formula & symmetry & system & functional & remark & result \\
\hline
Lu$_2$Hf$_2$O$_7$ & C2/m, no. 12 & lattice fixed to that of La$_2$Hf$_2$O$_7$ & HSE06 hybrid DFT & - & frequency of the lowest Γ-point optical mode (negative values denote imaginary frequencies) 74.23 cm⁻¹ \\
TaTiMoS$_6$ & P3m1, no. 156 & - & r2SCAN+D3(BJ) & - & frequency of the lowest Γ-point optical mode (negative values denote imaginary frequencies) 22.39 cm⁻¹ \\
Mo$_2$Ag$_2$Cu & I4mm, no. 107 & - & EAM (force field) & doubtful: it relaxed to a cell whose proportions differ from the given one's by over 8% & frequency of the lowest Γ-point optical mode (negative values denote imaginary frequencies) 71.97 cm⁻¹ \\
Mg$_2$Nb$_2$S$_7$ & C2/m, no. 12 & - & SevenNet-0 (machine-learned potential) & - & frequency of the lowest Γ-point optical mode (negative values denote imaginary frequencies) 28.42 cm⁻¹ \\
Li2HgBr4 & P-42m & - & PBEsol+U+D3(BJ)-ATM & - & frequency of the lowest Γ-point optical mode (negative values denote imaginary frequencies) 33.80 cm⁻¹; average high-frequency dielectric constant 3.949; directionally averaged long-wavelength refractive index 1.987; Δn (n$_e$ − n$_o$) -0.019 \\
RhPt$_5$ & Cmmm, no. 65 & -1.5% isotropic strain within the (010) plane & MACE-MPA-0 (machine-learned potential) & - & frequency of the lowest Γ-point optical mode (negative values denote imaginary frequencies) 90.56 cm⁻¹ \\
LiTlC & F-43m & - & PET-OMat-S+D3(BJ) (machine-learned potential) & - & frequency of the lowest Γ-point optical mode (negative values denote imaginary frequencies) 327.6 cm⁻¹ \\
Cu$_4$AgIn & C2/m, no. 12 & lattice fixed to that of Au$_4$AgIn & r2SCAN meta-GGA & - & frequency of the lowest Γ-point optical mode (negative values denote imaginary frequencies) -47.48 cm⁻¹ \\
HfCu3S4 & P-43m & on the lattice of HfAg3S4 & PET-OMat-S (machine-learned potential) & - & frequency of the lowest Γ-point optical mode (negative values denote imaginary frequencies) -88.02 cm⁻¹ \\
H$_2$HgNCl & Pmma, no. 51 & - & r2SCAN+D3(BJ) & - & frequency of the lowest Γ-point optical mode (negative values denote imaginary frequencies) 45.27 cm⁻¹ \\
LiCaP & P-6m2, no. 187 & - & DFT (PBEsol) & - & frequency of the lowest Γ-point optical mode (negative values denote imaginary frequencies) 130.8 cm⁻¹ \\
Ga$_3$AlNAs$_3$ & P3m1, no. 156 & - & SevenNet-l3i5 (machine-learned potential) & - & frequency of the lowest Γ-point optical mode (negative values denote imaginary frequencies) 39.89 cm⁻¹ \\
Cd3HgMn2Te6 & P3m1 & on the lattice of Cd3HgZn2Te6 & SevenNet-0+D3(BJ) (machine-learned potential) & - & frequency of the lowest Γ-point optical mode (negative values denote imaginary frequencies) 12.04 cm⁻¹ \\
Tl$_2$AlH$_5$ & P4/mmm, no. 123 & - & DFT (PBEsol) & - & frequency of the lowest Γ-point optical mode (negative values denote imaginary frequencies) -117.0 cm⁻¹ \\
Mn$_5$Fe & Cmmm, no. 65 & - & SevenNet-0 (machine-learned potential) & - & frequency of the lowest Γ-point optical mode (negative values denote imaginary frequencies) 97.98 cm⁻¹ \\
Y$_2$NiZnSi$_2$ & Pmm2, no. 25 & at a pressure of 2.5 GPa & r2SCAN meta-GGA & - & frequency of the lowest Γ-point optical mode (negative values denote imaginary frequencies) 115.0 cm⁻¹ \\
BaPtBiO6 & P312 & -0.5% uniaxial strain along [11-20] & MACE-MPA-0 (machine-learned potential) & - & frequency of the lowest Γ-point optical mode (negative values denote imaginary frequencies) 74.36 cm⁻¹ \\
PdPtIn$_2$ & Fm-3m, no. 225 & lattice fixed to that of PdNiIn$_2$ & DFT (PBEsol) & - & frequency of the lowest Γ-point optical mode (negative values denote imaginary frequencies) 108.8 cm⁻¹ \\
TaRhNi$_4$ & F-43m, no. 216 & - & HSE06 hybrid DFT & - & frequency of the lowest Γ-point optical mode (negative values denote imaginary frequencies) 129.7 cm⁻¹ \\
In$_2$S$_3$ & C2/m, no. 12 & - & r2SCAN meta-GGA & - & frequency of the lowest Γ-point optical mode (negative values denote imaginary frequencies) 43.48 cm⁻¹; average κ$_L$ at 300 K 1.115 W/m-K; average lattice thermal conductivity of the isotopically pure crystal at 300 K 1.116 W/m-K \\
gamma-TiAl & P4/mmm, no. 123 & +2.4% shear deformation between [001] and [110] & DFT-LDA & - & frequency of the lowest Γ-point optical mode (negative values denote imaginary frequencies) 268.3 cm⁻¹ \\
Mg4Bi2AsPO12 & Amm2 & - & DFT (PBEsol) & - & frequency of the lowest Γ-point optical mode (negative values denote imaginary frequencies) -39.93 cm⁻¹; average high-frequency dielectric constant 3.643; directionally averaged long-wavelength refractive index 1.909 \\
SnAg2BeS4 & I-42m, No. 121 & - & DFT (PBEsol) & - & frequency of the lowest Γ-point optical mode (negative values denote imaginary frequencies) 50.40 cm⁻¹; in-plane (⊥ c) lattice thermal conductivity at 300 K 1.450 W/m-K \\
TiCo$_4$Pt & F-43m, no. 216 & - & DFT (PBEsol) & - & frequency of the lowest Γ-point optical mode (negative values denote imaginary frequencies) 84.94 cm⁻¹ \\
LaIrAl$_3$ & I4mm, no. 107 & lattice fixed to that of LaIrGa$_3$ & r2SCAN meta-GGA & - & frequency of the lowest Γ-point optical mode (negative values denote imaginary frequencies) 70.96 cm⁻¹ \\
In$_3$Ga$_3$SSe$_5$ & Cm, no. 8 & +1% isotropic strain within the (001) plane & rVV10 & - & frequency of the lowest Γ-point optical mode (negative values denote imaginary frequencies) 42.10 cm⁻¹ \\
BAl$_3$Sb$_4$ & R3m, no. 160 & - & r2SCAN meta-GGA & - & frequency of the lowest Γ-point optical mode (negative values denote imaginary frequencies) 44.30 cm⁻¹ \\
Nb$_4$Co$_3$Ir & I4/mmm, no. 139 & -4.5% uniaxial strain parallel to [110] & PET-MAD-S 1.6 (machine-learned potential) & - & frequency of the lowest Γ-point optical mode (negative values denote imaginary frequencies) 46.64 cm⁻¹ \\
Ti$_2$TaVGe$_2$ & P-4m2, no. 115 & - & PET-MAD-S 1.6 (machine-learned potential) & - & frequency of the lowest Γ-point optical mode (negative values denote imaginary frequencies) 109.6 cm⁻¹ \\
Ba$_2$Sr$_2$P$_2$O & I4/mmm, no. 139 & - & HSE06 hybrid DFT & - & frequency of the lowest Γ-point optical mode (negative values denote imaginary frequencies) 55.56 cm⁻¹ \\
ordered Ta$_{0.5}$Nb$_{0.5}$C & Pmmn, no. 59 & - & MACE-MPA-0 (machine-learned potential) & - & frequency of the lowest Γ-point optical mode (negative values denote imaginary frequencies) 99.61 cm⁻¹ \\
CrPt2Pd & P4/mmm & - & DFT (PBEsol) & - & frequency of the lowest Γ-point optical mode (negative values denote imaginary frequencies) 117.1 cm⁻¹ \\